First-principles data

compound; symmetry; case; functional; remark; formation energy E_f [eV]; lab value
ordered In₁.₅Al₀.₅O₃; R3; neutral Al vacancy defect, 40-atom cell, chemical potentials of the pure elements; RPBE+D3; doubtful: it includes the strain energy of another functional's geometry; 12.12; -
ordered Si₀.₅Ge₀.₅; Cm; neutral Cu at an interstitial site, in the silicon-rich limit, using a cell of 30 atoms; PBE; doubtful: it includes the strain energy of another functional's geometry; 1.69; -
WMoTe4; P-3m1; neutral Te vacancy (site 3 of 4), 36-atom cell, from the pure elements; LDA; doubtful: it includes the strain energy of another functional's geometry; 3.27; -
SrHBr; P4/nmm; neutral H vacancy, 24-atom cell, from the pure elements; r2SCAN; -; 1.44; -
fcc Cu; -; neutral vacancy, 27-atom cell, chemical potentials of the pure elements; PBEsol; -; 1.14; Cu (fcc, Fm-3m): vacancy formation energy = 1.27 eV (quenching)
ordered In₀.₈Al₀.₂P₀.₂As₀.₈; Cm; neutral As vacancy defect (site 2 of 4), 30-atom cell, chemical potentials of the pure elements; PBE; doubtful; 2.30; -
magnesium zinc oxide (Mg₂ZnO₃); P3̄m1; neutral Zn on the Mg site, 24-atom cell, chemical potentials of the pure elements; r2SCAN; -; 2.86; -
Pd3Ru; P63/mmc; neutral Pd-on-Ru antisite, 24-atom cell, Ru-rich; PBEsol; -; -1.27; -
θ-Al₂O₃; C2/m; neutral O vacancy defect (site 2 of 3), in the aluminum-rich limit, using a cell of 30 atoms; PBE+D4; doubtful: it includes the strain energy of another functional's geometry; 1.27; -
Mg4SSe3; R3m; neutral Se vacancy (site 2 of 3), 32-atom cell, from the pure elements; LDA; -; 3.96; -
Nb2AlC MAX phase; P63/mmc; neutral Al vacancy, 32-atom cell, from the pure elements; PBEsol; -; 3.41; -
ordered Cd₀.₅Hg₀.₅I₂; P4̄m2; neutral Cd vacancy defect, 24-atom cell, chemical potentials of the pure elements; LDA; doubtful: it includes the strain energy of another functional's geometry; 3.05; -
Zn4SnSiO8; I-4; neutral Zn vacancy, 28-atom cell, from the pure elements; PBEsol; -; 6.24; -
Bi₂OSe₂; -; neutral Se vacancy defect (4-fold site) in a sheet, 20-atom cell, chemical potentials of the pure elements; PET-OMat-S+D3(BJ) (machine-learned potential); -; 1.14; -
Hf2CSn MAX phase; P63/mmc; neutral O interstitial, 32-atom cell, from the pure elements; PBE; doubtful; -2.31; -
B₂CSe; R3m; neutral B on the C site, 28-atom cell, chemical potentials of the pure elements; PBE; -; 1.11; -
Hf₂Ti₃CN₄; R3m; neutral native N interstitial, 40-atom cell, chemical potentials of the pure elements; PBEsol; -; 3.30; -
Ru2CoCuAl8; P4/mmm; neutral N interstitial, 24-atom cell, from the pure elements; SevenNet-0 (machine-learned potential); -; -0.43; -
rock-salt AlAs; -; neutral As vacancy defect, in the aluminum-rich limit, using a cell of 54 atoms; optB88-vdW; doubtful: it includes the strain energy of another functional's geometry; 0.47; -
niobium tungsten carbide (NbWC₂); P6̄m2; neutral Nb vacancy defect, 32-atom cell, chemical potentials of the pure elements; r2SCAN; -; 3.91; -
scandium zinc indium oxide (ScZnInO₄); R3m; neutral In vacancy defect, 28-atom cell, chemical potentials of the pure elements; vdW-DF-C09; doubtful: it includes the strain energy of another functional's geometry; 9.13; -
W3MoSSe7; P3m1; neutral W vacancy (site 2 of 3), 36-atom cell, from the pure elements; PBE+D3(BJ); -; 4.87; -
In₂Al₂P₃Bi; Pm; neutral Al on the In site (next to 1 Bi and 3 P), 32-atom cell, chemical potentials of the pure elements; PET-OMat-S (machine-learned potential); -; -0.56; -
Ga₆P₅As; P3m1; neutral P vacancy defect (site 3 of 5), 36-atom cell, chemical potentials of the pure elements; PBE; doubtful: it includes the strain energy of another functional's geometry; 2.88; -
β-Bi₂Pd; -; neutral Bi on the Pd site, in the palladium-rich limit, using a cell of 27 atoms; r2SCAN+D3(BJ); -; 2.62; -
PbSiGe₂; P4̄m2; neutral native Pb interstitial, 32-atom cell, chemical potentials of the pure elements; r2SCAN; doubtful: it includes the strain energy of another functional's geometry; 3.12; -
BAlSb₂; R3m; neutral Sb vacancy defect (next to 1 Al and 3 B), 28-atom cell, chemical potentials of the pure elements; LDA; doubtful: it includes the strain energy of another functional's geometry; 3.77; -
C49 HfSi₂; Cmcm; neutral O at an interstitial site, in the hafnium-rich limit, using a cell of 30 atoms; LAK; doubtful: it includes the strain energy of another functional's geometry; -1.01; -
Na2Mn2CS; P4mm; neutral Mn interstitial, 24-atom cell, from the pure elements; PBEsol; doubtful; 0.64; -
B20 NiSi; P213; neutral Si vacancy, 32-atom cell, Ni-rich; PBE; -; -1.30; -
PdSbSe; P213; neutral Se vacancy, 24-atom cell, from the pure elements; AM05; doubtful: it includes the strain energy of another functional's geometry; 1.97; -
ordered K₀.₅Rb₀.₅Au; Fm3̄m; neutral Rb vacancy defect, 32-atom cell, chemical potentials of the pure elements; PBE; doubtful; 2.46; -